Simulation summary

YCdGe [I4/mmm, No. 139] by r²SCAN → density 6.78 g/cm³, energy above competing phases 15 meV/atom, cohesive energy 3.69 eV/atom, states at Fermi level 0.25 per eV per atom
LuSe2S [Cmcm, No. 63] by r²SCAN → density 6.98 g/cm³, energy above competing phases 48 meV/atom, cohesive energy 4.43 eV/atom, states at Fermi level 0.14 per eV per atom
Cs3OCl [P6_3/mmc, No. 194] by r²SCAN+rVV10 → density 4.32 g/cm³, energy above competing phases 18 meV/atom, cohesive energy 2.95 eV/atom
WP [P-6m2, No. 187] by r²SCAN → density 12.34 g/cm³, energy above competing phases -94 meV/atom, cohesive energy 6.10 eV/atom, states at Fermi level 0.36 per eV per atom; vs experimental value: WP (Pnma): density = 12.4 g/cm³
RbBaLaTi3O9 [Cm, No. 8] by r²SCAN → density 5.71 g/cm³, energy above competing phases 16 meV/atom, cohesive energy 6.42 eV/atom
Li2CdSb [F-43m, No. 216] by r²SCAN → density 4.80 g/cm³, energy above competing phases 281 meV/atom, cohesive energy 1.96 eV/atom, states at Fermi level 0.68 per eV per atom
LiLaMo3O8 [P3m1, No. 156] by LDA → density 6.06 g/cm³
AlB2-type TiB2 [P6/mmm] by GGA-PBE → density 4.50 g/cm³, energy above competing phases -334 meV/atom, cohesive energy 6.99 eV/atom, states at Fermi level 0.13 per eV per atom; vs experimental value: density = 4520 kg/m³ (hexagonal), cohesive energy = 1860 kJ/mol, or 6.426 eV per atom